compound	symmetry	system	method	remark	result
rhenium hexachloride (ReCl$_6$)	R$\bar{3}$	-1% axial strain in the [0001] direction	LDA	-	average DOS within approximately ±0.2 eV of the Fermi level 0.736 states/eV per atom; max. atomic spin moment m$_s$ 0.000 μ_B
ordered Zr$_{0.25}$Ti$_{0.75}$N	Cmmm	-	r2SCAN+SOC	-	V/N 10.2 Å^3/atom
ordered In$_{0.5}$Ga$_{0.5}$P$_{0.5}$As$_{0.5}$	P3m1	-3% uniaxial deformation along [0001], cell otherwise fixed	PBE	-	wavenumber of the lowest-lying optical phonon at the Brillouin zone centre (negative if imaginary) 48.72 cm-1
ordered LuTa$_{0.5}$Nb$_{0.5}$O$_4$	Immm	+2.4% axial strain in the [001] direction	PET-OMAD-S (machine-learned potential)	-	strain energy E$_s$ 2.675 meV atom⁻¹; uniaxial stress (+ tensile, − compressive) 2.851 GPa
HfTaNb$_4$N$_6$	Pm	-	PET-OMAD-S (machine-learned potential)	-	bulk modulus K 286 GPa
hafnium disulphide (HfS$_2$)	-	freestanding sheet	LDA	-	electron affinity χ 5.40 eV
ordered MoS$_{0.5}$SeTe$_{0.5}$	P3m1	+1.5% (0001) biaxial strain, out-of-plane dimension fixed	PBE+D3(BJ)	-	wavenumber of the lowest-lying optical phonon at the Brillouin zone centre (negative if imaginary) 29.97 cm-1
ScBN$_2$	Pna2$_1$	-	PBE	-	hole effective mass (harmonic mean over directions) 1.055 m₀
GeHfCSn	R3m	under 3 GPa pressure	PBE	-	average DOS within approximately ±0.2 eV of the Fermi level 0.396 states/eV per atom; average v$_F$ 7.275 10⁵ m/s
Fe2Pt3Pd3	P4mm	-	EAM (force field)	without LO-TO splitting	highest Γ-point phonon frequency 224 cm-1
lithium iron(III) pyrophosphate (LiFeP$_2$O$_7$)	P2$_1$	-3% axial strain in the [001] direction	PBE	not the ground state; doubtful	m$_e$* 7.47 m₀
ordered Ge$_{0.5}$Si$_2$Sn$_{0.5}$C$_2$	P3m1	biaxially strained by +1.5% in the (0001) plane	rev-vdW-DF2	doubtful	c-axis lattice parameter 16.14 Å
Sc$_2$LuAlO$_6$	P$\bar{6}$m2	+1.5% axial strain in the [0001] direction	PET-OMat-S (machine-learned potential)	-	strain energy E$_s$ 1.684 meV atom⁻¹; uniaxial stress (+ tensile, − compressive) 2.948 GPa
GeCTe$_4$	C2	under 3 GPa pressure	PBE	-	V/N 27.5 Å^3/atom
SrCr$_2$Co$_6$P$_5$	Pmmn	-	PBE	-	max. atomic spin moment m$_s$ 1.220 μ_B
rhombohedral Sb2SSeTe	R3m	ε_biax = +1.5% in the (0001) plane, all other strains zero	PBE+D3	-	calculated VBM–CBM gap 0.43 eV